First-principles data

| Formula | Symmetry | Case | Method | IP [eV] |
|---|---|---|---|---|
| CoCuBaF6(100) surface | C2 | 11.2 Å thick film | HISS | 7.98 |